Calculated properties

Q: What does DD-PBE0 on HSE06 geometries give for Mn on C's site in C in Fd-3m (charge 0, spin 1/2, about D2d symmetry, nucleus: C with 4 C at 1.53 to 1.55 Å, 3.92 Å from the atom with the most spin, mean of 8 alike)?
A: The ¹³C Fermi contact term a is -1.51 MHz, the dipolar part of the ¹³C hyperfine interaction, (A∥ − A_iso)/2 is -0.15 MHz and the spin density integrated over the atom's Voronoi cell is -0.002 electrons.

Task: estimate the PBEsol on HSE06 geometries result for the Ga–S complex (Ga_{Si}–S_{C}) in 4H-silicon carbide (4H polytype, charge 0, spin 1/2, on the hexagonal site of C and the hexagonal site of Si, about C1 symmetry, nucleus: C with 4 Si at 1.87 to 1.90 Å, 4.52 Å from the atom with the most spin) (remark: may not be the lowest state of this charge; the cell is far too small for this state; sensitive to the k-mesh; rough, as it's sensitive to the k-mesh).
Answer: ¹³C Fermi contact term a 33.6 MHz and dipolar part of the ¹³C hyperfine interaction, (A∥ − A_iso)/2 0.50 MHz